Calculated properties

triclinic ordered GaP0.5As0.25Sb0.25 (P1, #1), same cell size and shape as In4P2AsSb | PET-OMAD-S (machine-learned potential) | min. optical phonon freq. at Γ (imag. as negative): 62.26 cm^-1
rhombohedral GaBP2 (R3m, #160), -1% [0001] uniaxial strain | rSCAN | atomic volume: 15.9 Å^3/atom
cubic WO3 (Pm-3m, #221), -2% [110] uniaxial strain | PBE (remark: doubtful) | hole eff. mass (directional harmonic avg.): 1.721 m_e
orthorhombic MnCu3 (Cmmm, #65), -1.5% [010] uniaxial strain | PBEsol (remark: not the ground state) | maximum distance from Cu to its first-shell neighbors: 2.601 Å | average transverse strain: 0.645 %
orthorhombic TiMo2Si6 (C222, #21), sheared by +3% between the [010] and [001] axes | PET-MAD-S 1.6 (machine-learned potential) | strain energy: 5.056 meV atom⁻¹ | shear stress: 4.091 GPa
monoclinic Mg5ZnO6 (C2/m, #12), -1.2% (001) biaxial strain | rigid-ion Morse (force field) | strain energy: 2.954 meV atom⁻¹ | average in-plane stress (σxx + σyy)/2 (tensile > 0): -4.304 GPa
cubic Fe3Al (Fm-3m, #225), under 10 GPa | MEAM (force field) (remark: without LO-TO splitting) | ω_max(Γ): 367 cm^-1
orthorhombic FePtPdNi (Cmmm, #65), +1.5% (001) biaxial strain, out-of-plane dimension fixed | PBE | average DOS within approximately ±0.2 eV of the Fermi level: 1.027 states/eV per atom | spin polarisation of the electronic states near the Fermi level: -52.12 % | maximum local spin moment: 3.068 μB | strain energy: 7.749 meV atom⁻¹ | average in-plane stress (σxx + σyy)/2 (tensile > 0): 6.060 GPa